| Compound | Symmetry | System | Theory | Remark | Result |
|---|---|---|---|---|---|
| ScHfCuGa (110) | F-43m | 6.9 Å thick layer | HSE06 | - | density of states within about 0.2 eV of the Fermi level 0.315 states/eV per atom; spin polarisation near the Fermi level 10.37 %; largest spin moment on one atom 0.350 μB |
| Zr2Pt2Ga | C2/c | (100) surface, 4.4 Å film | r2SCAN | - | density of states within about 0.2 eV of the Fermi level 0.670 states/eV per atom |
| VMo2C2 (11-20) | R-3m | 7.4 Å thick layer | LDA | - | density of states within about 0.2 eV of the Fermi level 0.754 states/eV per atom |
| YPt2Cu2 | I4/mmm | (100) surface, 5.6 Å film | HSE12s | doubtful | density of states within about 0.2 eV of the Fermi level 0.229 states/eV per atom |
| Ir6Al2B (111) | Fm-3m | 18.1 Å thick layer | PBEsol | - | density of states within about 0.2 eV of the Fermi level 0.651 states/eV per atom |
| Y3Zn2Ga | P4/mmm | (110) surface, 7.5 Å film | PBEsol | - | density of states within about 0.2 eV of the Fermi level 0.784 states/eV per atom |
| Hf2MnIr (110) | P4/mmm | 4.5 Å thick layer | PBEsol+SOC | - | density of states within about 0.2 eV of the Fermi level 1.048 states/eV per atom; largest spin moment on one atom 2.578 μB; largest orbital moment on one atom, in size 0.022 μB |
| ordered Sn0.2Ge0.8 | I41/a | - | PBEsol+D3(BJ) | - | density of states within about 0.2 eV of the Fermi level 0.022 states/eV per atom |
| KCuFCl2 (100) | I4/mcm | 3.5 Å thick layer | LDA | doubtful | density of states within about 0.2 eV of the Fermi level 0.250 states/eV per atom |
| ordered W0.5Mo0.5 | Amm2 | - | HSE06 | - | density of states within about 0.2 eV of the Fermi level 0.387 states/eV per atom |
| CrNi5 | P4/mmm | - | PBEsol+SOC | - | density of states within about 0.2 eV of the Fermi level 1.514 states/eV per atom; largest spin moment on one atom 0.620 μB; largest orbital moment on one atom, in size 0.047 μB |
| La2AgCu (110) | P4/mmm | 5.2 Å thick layer | HSE06 | - | density of states within about 0.2 eV of the Fermi level 1.058 states/eV per atom |
| Ca2MgNi2 (100) | Immm | 10.3 Å thick layer | r²SCAN+rVV10 | doubtful | density of states within about 0.2 eV of the Fermi level 0.481 states/eV per atom |
| Mg3Y3CuGe2 (10-10) | P-62m | 6.2 Å thick layer | r²SCAN+D3(BJ) | doubtful | density of states within about 0.2 eV of the Fermi level 0.554 states/eV per atom |
| TiV6Mn2 | C2/m | - | PBEsol | - | density of states within about 0.2 eV of the Fermi level 1.019 states/eV per atom; shear modulus (Hill average) 62.72 GPa; Young's modulus (Hill average) 171.1 GPa; Poisson's ratio (Hill average) 0.364; longitudinal speed of sound in a polycrystal 6.555 km/s; transverse speed of sound in a polycrystal 3.033 km/s |
| CoPdNi2 | I-4m2 | - | HSE06 | doubtful: the cells may be in different spin or electronic states, so their differences needn't come from the stated change | density of states within about 0.2 eV of the Fermi level 0.368 states/eV per atom; spin polarisation near the Fermi level -47.04 %; largest spin moment on one atom 2.302 μB |
| MgLaY (100) | I4mm | 5.6 Å thick layer | r2SCAN | - | density of states within about 0.2 eV of the Fermi level 1.267 states/eV per atom |
| Ca5Ag4Zn | - | (101) film, about 7 Å thick ({510} on the underlying cubic axes) | rev-vdW-DF2 | - | density of states within about 0.2 eV of the Fermi level 0.609 states/eV per atom |
| Mg2B (11-20) | P-3m1 | 7.8 Å thick layer | HSE06 | doubtful | density of states within about 0.2 eV of the Fermi level 0.292 states/eV per atom |
| TaIr2Ga (100) | I4/mmm | 4.0 Å thick layer | LDA | - | density of states within about 0.2 eV of the Fermi level 0.916 states/eV per atom |
| IrSnS4 | C2/m | - | HSE06+D3(BJ) | - | density of states within about 0.2 eV of the Fermi level 0.572 states/eV per atom |
| Tc2P3 (100) | C2/m | 5.1 Å thick layer | PBEsol | - | density of states within about 0.2 eV of the Fermi level 0.570 states/eV per atom |
| Nb4VSn2 (10-11) | R-3m | 8.0 Å thick layer | PBEsol | - | density of states within about 0.2 eV of the Fermi level 0.953 states/eV per atom; largest spin moment on one atom 0.000 μB |
| Ba2ZnAl (11-20) | R3m | 4.5 Å thick layer | r2SCAN | doubtful | density of states within about 0.2 eV of the Fermi level 1.102 states/eV per atom |